Computed values

crystal	symmetry	case	method	mean atomic volume [Å³ per atom]
CdGaAsS	R3m	(0001) plane strained biaxially by -1%	DFT-PBEsol	23.2
In4BiSb3 (indium bismuth antimonide)	I4mm	-	rVV10	30.8